First-principles data

We ran PBEsol on r2SCAN+rVV10 geometries on a wurtzite-phase Al0.86B0.14N(0001) layer between two tantalum (111) contacts held at the same potential (8 cation planes thick, ordered alloy with zigzag chains of the rarer cation, bcc Ta strained to fit the film, single domain) (remark: the same calculation in r2SCAN+rVV10 missed its lab check; an electrode reconstructed; an interface reacted; includes any change in the interface's bonding) and found that its electron barrier change ΔΦn upon polarization switching (away from the electrode minus toward it) is 0.35 eV. When (001)-oriented polar orthorhombic Hf0.5Zr0.5O2 (space group Pca2_1) between short-circuited tantalum-terminated TaN(111) electrodes (8 cation planes thick, ordered alloy, rock-salt TaN strained to fit the film, abrupt single-domain model, polarization counted from cubic fluorite, with 1/2 O added and 1/2 H added for each outermost cation at its top interface, at the top electrode) is calculated with spin-polarized r2SCAN+rVV10 on geometries relaxed without spin (remark: the same calculation in r2SCAN+rVV10 missed its lab check; an electrode reconstructed; includes any change in the interface's bonding), the electron barrier change ΔΦn upon polarization switching (away from the electrode minus toward it) is -1.03 eV. When a wurtzite-phase Al0.67Sc0.33N(0001) layer between two molybdenum (110) contacts held at the same potential (8 cation planes thick, ordered alloy with zigzag chains of the rarer cation, bcc Mo strained to fit the film, abrupt single-domain model, with Ta in place of the metal of the electrode's first plane at its top interface, at the bottom electrode) is calculated with PBEsol on r2SCAN+rVV10 geometries (remark: the same calculation in r2SCAN+rVV10 missed its lab check; includes any change in the interface's bonding), the electron barrier change ΔΦn upon polarization switching (away from the electrode minus toward it) is -0.39 eV. We ran r2SCAN+rVV10 on the short-circuited Pt/o-Hf0.5Zr0.5O2/Pt heterostructure (polar Pca2_1 phase, all layers (111)-oriented) (6 cation planes thick, ordered alloy, fcc Pt strained to fit the film, abrupt single-domain model, polarization counted from cubic fluorite, with 1/2 O removed for each outermost cation at its top interface, at the top electrode) (remark: this method missed its lab check; an electrode reconstructed; includes any change in the interface's bonding) and found that its electron barrier change ΔΦn upon polarization switching (away from the electrode minus toward it) is -0.06 eV and its λ_eff of the electrode/film interface is -0.008 Å. We ran r2SCAN+rVV10 on a shorted capacitor of wurtzite AlN (0001) between V(111) electrodes (8 cation planes thick, bcc V strained to fit the film, abrupt single-domain model) (remark: this method missed its lab check; an electrode reconstructed; includes any change in the interface's bonding) and found that its electron barrier change ΔΦn upon polarization switching (away from the electrode minus toward it) is 0.24 eV and its λ_eff of the electrode/film interface is 0.008 Å. We ran LDA on r2SCAN+rVV10 geometries on a shorted capacitor of polar (Pca21) Hf0.5Zr0.5O2 (111) between Rh(111) electrodes (6 cation planes thick, ordered alloy, fcc Rh strained to fit the film, abrupt single-domain model, polarization counted from cubic fluorite, with 1/2 O added and 1/2 H added for each outermost cation at its top interface, at the bottom electrode) (remark: the same calculation in r2SCAN+rVV10 missed its lab check; includes any change in the interface's bonding) and found that its electron barrier change ΔΦn upon polarization switching (away from the electrode minus toward it) is -0.06 eV. We ran PBEsol with a finer k-mesh on r2SCAN+rVV10 geometries on (001)-oriented polar orthorhombic Hf0.5Zr0.5O2 (space group Pca2_1) between short-circuited titanium-terminated TiN(111) electrodes (8 cation planes thick, ordered alloy, rock-salt TiN strained to fit the film, abrupt single-domain model, polarization counted from cubic fluorite, with Ta in place of all the outermost cations and 1/2 O added for each outermost cation at its top interface, at the top electrode) (remark: the same calculation in r2SCAN+rVV10 missed its lab check; includes any change in the interface's bonding) and found that its electron barrier change ΔΦn upon polarization switching (away from the electrode minus toward it) is 0.15 eV. When a wurtzite-phase AlN(0001) layer between two platinum (111) contacts held at the same potential (8 cation planes thick, fcc Pt strained to fit the film, abrupt single-domain model, with 1/3 N removed for each outermost cation at its top interface, at the bottom electrode) is calculated with PBEsol on r2SCAN+rVV10 geometries (remark: the same calculation in r2SCAN+rVV10 missed its lab check; an electrode reconstructed; includes any change in the interface's bonding), the electron barrier change ΔΦn upon polarization switching (away from the electrode minus toward it) is 0.01 eV. We ran PBEsol with a finer k-mesh on r2SCAN+rVV10 geometries on a shorted capacitor of polar (Pca21) HfO2 (111) between Ru(0001) electrodes (6 cation planes thick, hcp Ru strained to fit the film, abrupt single-domain model, polarization counted from cubic fluorite, with 1/2 F added for each outermost cation at its top interface, at the bottom electrode) (remark: the same calculation in r2SCAN+rVV10 missed its lab check; includes any change in the interface's bonding) and found that its electron barrier change ΔΦn upon polarization switching (away from the electrode minus toward it) is -0.15 eV. We ran TASK on r2SCAN+rVV10 geometries on an MFM capacitor at 0 V (ferroelectric: Pca21 Hf0.5Zr0.5O2 (001), both electrodes: Si-terminated CoSi2 (001)) (8 cation planes thick, ordered alloy, fluorite-type CoSi2 strained to fit the film, abrupt single-domain model, polarization counted from cubic fluorite, with 1/2 F added for each outermost cation at its top interface, at the top electrode) (remark: the same calculation in r2SCAN+rVV10 missed its lab check; the electrode is strained by up to 5.1%; an electrode reconstructed; includes any change in the interface's bonding) and found that its electron barrier change ΔΦn upon polarization switching (away from the electrode minus toward it) is 0.07 eV. We ran RPBE on r2SCAN+rVV10 geometries on an MFM capacitor at V = 0 (film: Pca21 Hf0.5Zr0.5O2 (001), both electrodes: W (110)) (8 cation planes thick, ordered alloy, bcc W strained to fit the film, abrupt single-domain model, polarization counted from cubic fluorite, with 1/2 O removed for each outermost cation at its top interface, at the bottom electrode) (remark: the same calculation in r2SCAN+rVV10 missed its lab check; includes any change in the interface's bonding) and found that its electron barrier change ΔΦn upon polarization switching (away from the electrode minus toward it) is -0.55 eV. We ran PBEsol on r2SCAN+rVV10 geometries on a shorted capacitor of wurtzite Zn0.67Mg0.33O (0001) between Mo-ended MoN(0001) electrodes (8 cation planes thick, ordered alloy with zigzag chains of the rarer cation, NiAs-type MoN strained to fit the film, single domain) (remark: the same calculation in r2SCAN+rVV10 missed its lab check; an interface reacted; carriers spilled into the film in r2SCAN+rVV10, so barriers and fields reflect a pinned band edge, not the interface; includes any change in the interface's bonding) and found that its electron barrier change ΔΦn upon polarization switching (away from the electrode minus toward it) is 0.38 eV. When a wurtzite-phase Al0.67Sc0.33N(0001) layer between two platinum (111) contacts held at the same potential (8 cation planes thick, ordered alloy with zigzag chains of the rarer cation, fcc Pt strained to fit the film, abrupt single-domain model, with Sc in place of all the outermost cations at its top interface, at the top electrode) is calculated with TASK on r2SCAN+rVV10 geometries (remark: the same calculation in r2SCAN+rVV10 missed its lab check; includes any change in the interface's bonding), the electron barrier change ΔΦn upon polarization switching (away from the electrode minus toward it) is -0.87 eV. We ran r2SCAN+rVV10 on a shorted capacitor of polar (Pca21) Hf0.5Zr0.5O2 (001) between CoAl(110) electrodes (8 cation planes thick, ordered alloy, CsCl-type CoAl strained to fit the film, abrupt single-domain model, polarization counted from cubic fluorite) (remark: this method missed its lab check; the electrode is strained by up to 6.9%; sensitive to spin; includes any change in the interface's bonding) and found that its electron barrier change ΔΦn upon polarization switching (away from the electrode minus toward it) is -1.18 eV and its λ_eff of the electrode/film interface is -0.076 Å. When a shorted capacitor of polar (Pca21) Hf0.5Zr0.5O2 (001) on Ti-ended TiN(111) and under RuAl(110) (8 cation planes thick, ordered alloy, rock-salt TiN and CsCl-type RuAl strained to fit the film, abrupt single-domain model, polarization counted from cubic fluorite, at the top electrode) is calculated with RPBE on r2SCAN+rVV10 geometries (remark: the same calculation in r2SCAN+rVV10 missed its lab check; includes any change in the interface's bonding), the electron barrier change ΔΦn upon polarization switching (away from the electrode minus toward it) is -0.32 eV. When an MFM capacitor at V = 0 (film: Pca21 ZrO2 (001), both electrodes: Mo (110)) (8 cation planes thick, bcc Mo strained to fit the film, abrupt single-domain model, polarization counted from cubic fluorite, with 1/2 O added for each outermost cation at its top interface, at the bottom electrode) is calculated with PBEsol with a finer k-mesh on r2SCAN+rVV10 geometries (remark: the same calculation in r2SCAN+rVV10 missed its lab check; includes any change in the interface's bonding), the electron barrier change ΔΦn upon polarization switching (away from the electrode minus toward it) is -0.07 eV. When a wurtzite-phase Al0.67Sc0.33N(0001) layer between two tungsten (110) contacts held at the same potential (8 cation planes thick, ordered alloy with zigzag chains of the rarer cation, bcc W strained to fit the film, abrupt single-domain model, with 1/3 N removed for each outermost cation at its top interface, at the bottom electrode) is calculated with r2SCAN+rVV10 (remark: this method missed its lab check; includes any change in the interface's bonding), the electron barrier change ΔΦn upon polarization switching (away from the electrode minus toward it) is -0.49 eV and the λ_eff of the electrode/film interface is -0.020 Å. When a shorted capacitor of wurtzite Al0.86Sc0.14N (0001) between Ta(111) electrodes (8 cation planes thick, ordered alloy with zigzag chains of the rarer cation, bcc Ta strained to fit the film, abrupt single-domain model) is calculated with RPBE on r2SCAN+rVV10 geometries (remark: the same calculation in r2SCAN+rVV10 missed its lab check; an electrode reconstructed; includes any change in the interface's bonding), the electron barrier change ΔΦn upon polarization switching (away from the electrode minus toward it) is 0.08 eV. We ran RPBE on r2SCAN+rVV10 geometries on the short-circuited Ir/o-Hf0.5Zr0.5O2/Ir heterostructure (polar Pca2_1 phase, all layers (111)-oriented) (6 cation planes thick, ordered alloy, fcc Ir strained to fit the film, abrupt single-domain model, polarization counted from cubic fluorite, with 1/2 H added for each outermost cation at its top interface, at the top electrode) (remark: the same calculation in r2SCAN+rVV10 missed its lab check; includes any change in the interface's bonding) and found that its electron barrier change ΔΦn upon polarization switching (away from the electrode minus toward it) is 0.16 eV.